DFT results

formula, space group, theory, calculated band gap indirectness (E_dir − Eg) from the optimally tuned hybrid [eV]
Cs4ICl3, Im-3m, "an optimally tuned hybrid (PBE-based, with a spin-orbit correction)", 0.00
YLF (YLiF4), -, "an optimally tuned hybrid (PBE-based, with a spin-orbit correction)", 0.00